Q: What does HSE06 on r2SCAN geometries give for an O atom (bonded to 2 In, 1 Ga and 1 Zn at 1.85 to 2.52 Å) in a-InGaZnO$_{4}$ model prepared by cooling at 3 K/ps (pristine structure from quench run 8) (remark: such values missed their lab check; a learned potential made the glass)?
A: The C_Q(¹⁷O) is 3.32 MHz.

Task: estimate the transition-state theory on rev-vdW-DF2//r2SCAN+rVV10 result for the reaction O-H* + Hf(OiPr)4 → O-Hf(OiPr)3* + iPrOH (Hf(OiPr)4 = tetraisopropoxohafnium) at a full inhibitor layer of acetic acid (bound by AcOH + OH* → C2H3O2* + H2O; 3.4 per nm²), less one molecule per cell, on amorphous SiO$_{2}$ surface with an OH density of 4.1 nm⁻² (1.45 nm² periodic slab, gas held at 10 Pa) (remark: not checked against measurements; an unconfirmed saddle; one patch of a glass that a learned potential made; the slab has a lower form; with estimated vibrations).
Answer: Arrhenius activation energy E$_{a}$ with the adsorbed state as initial state, T = 250 °C 0.59 eV, lg(k/s⁻¹) for the reaction starting from the adsorbed state, 250 °C 7.4, log10 of the back-reaction rate constant in s⁻¹ at 250 °C 6.6 and log10 of the reaction probability per impingement at T = 250 °C -0.7

Task: estimate the r2SCAN+rVV10 result for the reaction RuCpEt(CO)2 → C9H9O2Ru* + H* (by C-H scission; RuCpEt(CO)2 = dicarbonyl(cyclopentadienyl)(ethyl)ruthenium) at a full inhibitor layer of bis(dimethylamino)dimethylsilane (bound by SiMe2(NMe2)2 → SiC6H17N2* + ½ H2; 1.9 per nm²) on bare Ru(0001) (1.57 nm² cell) (remark: an unconfirmed saddle; the inhibitors move aside, over an unknown barrier).
Answer: reacting C-H distance at the transition state 1.43 Å, reacting H-Ru distance at the transition state 1.67 Å and reacting C-Ru distance at the transition state 2.10 Å